MgBr2 (R-3m), on the lattice of MgCl2
functional: r2SCAN+rVV10
computed band gap: 5.41 eV
measured: unstrained MgBr2 (P-3m1): band gap = 8.2 eV

Ba<sub>2</sub>WTeO<sub>8</sub> (I-4, no. 82)
functional: PBEsol
computed smallest direct gap: 3.158 eV

ZnNiB (Pmn2<sub>1</sub>, no. 31)
functional: SevenNet-l3i5 (machine-learned potential)
lowest optical phonon at the zone centre (negative if imaginary): 95.24 cm⁻¹

BaAg2S2 (P-3m1)
functional: PET-OMAD-S+D3(BJ) (machine-learned potential)
shear modulus (Hill average): 18.55 GPa
Young's modulus (Hill average): 50.98 GPa
elastic constant C11: 104.2 GPa
elastic constant C12: 50.88 GPa
elastic constant C13: 47.49 GPa
elastic constant C33: 106.4 GPa

GaAl (R-3m, no. 166), -3% biaxial strain parallel to (0001), zero out-of-plane strain
functional: PBEsol
computed band gap: 0.00 eV

NiCu (P-6m2, no. 187), in the NiPt lattice
functional: revPBE
remark: doubtful
magnetic moment: 0.13 μB/atom

Hf2ZrNbO8 (Pmm2)
functional: r²SCAN
remark: doubtful
density of states within about 0.4 eV of the Fermi level: 0.254 states/eV per atom

Sr<sub>2</sub>TiZrO<sub>6</sub> (Fm-3m, no. 225)
functional: SevenNet-l3i5 (machine-learned potential)
formation energy: -3.17 eV/atom

Ti<sub>5</sub>FeSn<sub>3</sub> (P6<sub>3</sub>/mcm, no. 193)
functional: PBE
volume: 17.9 Å³/atom

Mo<sub>2</sub>S<sub>3</sub>Se (P3m1, no. 156), +3% (0001) biaxial strain
functional: PBE+D3(BJ)
volume: 18.7 Å³/atom

InVC<sub>2</sub> (R3m, no. 160), +4.5% biaxial strain parallel to (11-20), zero out-of-plane strain
functional: PBE
energy relative to the unstrained cell: 49.76 meV/atom
mean in-plane stress, positive in tension: 11.24 GPa

HfGe<sub>2</sub>Si<sub>3</sub>N<sub>8</sub> (C2, no. 5), -2% (001) biaxial strain
functional: r²SCAN
electron effective mass: 0.46 m_e